Computed values

Q: What does GFN1-xTB (tight binding) give for hexagonal-diamond Ge (space group P63/mmc)?
A: The shear modulus (Hill average) is 31.54 GPa, the Young's modulus (Hill average) is 82.27 GPa, the elastic constant C11 is 115.8 GPa, the elastic constant C12 is 54.62 GPa, the elastic constant C13 is 40.22 GPa and the elastic constant C33 is 128.1 GPa.
Measurements on Ge (Fd-3m) find a shear modulus of 52 GPa (300 K, sqrt(C44(C11-C12)/2) from single-crystal constants) and a Young's modulus of 129 GPa.